Simulation summary

Formula; Space group; Theory; Remark; Mixing enthalpy with respect to P4/mbm Ti2Co2Cu and P4/mbm Nb2Co2Cu [meV per atom]
CuCo2NbTi; Pmc21; SOGGA; doubtful: the cell and its end members may not have kept one structure; 4.773